First-principles data

r2SCAN meta-GGA run on orthorhombic lithium digermanate (Li2Ge2O5) [Ccc2] finished: electronic permittivity by r2SCAN = 2.74
r2SCAN meta-GGA run on CaPtH6 [F-43m] finished: electronic permittivity by r2SCAN = 3.53
r2SCAN meta-GGA run on rhombohedral AuScO2 [R-3m] finished: electronic permittivity by r2SCAN = 6.62
r2SCAN meta-GGA run on trigonal Mg2CdAs2 [P3m1] finished: electronic permittivity by r2SCAN = 11.34